[LDA] rhombohedral AlCrGaInO6 (R3) (remark: doubtful: it includes the strain energy of another functional's geometry): ΔH_mix relative to In2CrAlO6 (R3) and Ga2CrAlO6 (R3) = 14.92 meV per atom